DFT results

r2SCAN on r2SCAN+rVV10 geometries run on β-Si3N4(0001) with 6.0 NH2 and 6.0 NH per nm², surface N atom (bonded to 2 H and Si, and to Si of the adsorbate; donating 2 H bonds to N; 0.1 Å below the adsorbate-free surface's top heavy atom) beside intact adsorbed Si2Cl6, coverage 0.67 per nm² finished: net Bader charge of the nitrogen atom in the ground state = -1.83 e, N Bader charge (core-hole state, incl. hole charge) = -1.56 e
r2SCAN on r2SCAN+rVV10 geometries run on dehydrated amorphous SiO2 with strained, exposed Si sites and 1.4 free OH/nm², N atom (bonded to H, N and C) of intact adsorbed benzotriazole, coverage 0.69 per nm² (remark: one small patch, and a learned potential made the glass; the surface is metastable, as it has a lower form) finished: net Bader charge of the nitrogen atom in the ground state = -0.83 e
r²SCAN run on AlN, N-on-Al antisite defect, charge 0, atom: N with 3 Al at 1.80 to 1.81 Å, 3.1 Å from the defect finished: net Bader charge on N in the ground state = -2.31 e, defect-induced change in the Bader charge on nitrogen = 0.09 e